{"compound": "sodium tin selenide (Na2Sn2Se5)", "space_group": "Pbca", "method": "r²SCAN", "shear modulus G [GPa]": 10, "Young's modulus [GPa]": 27}
{"compound": "Ag3PS2Te2", "space_group": "Pmn2_1", "method": "r²SCAN", "shear modulus G [GPa]": 11, "Young's modulus [GPa]": 30}